Simulation summary

Compound	Space group	Case	Functional	Remark	E_ads per H atom (vs. ½ H2, negative = exothermic, ZPE excluded) [eV]
MoP (molybdenum phosphide)	P-6m2	freestanding (11-20) thin film (t = 1.13 nm), 7 atomic layers, with 5.6 H atoms/nm² adsorbed in an ordered layer on the top face	r2SCAN	not checked against measurements; magnetic here, unlike the bulk, perhaps spuriously	-0.61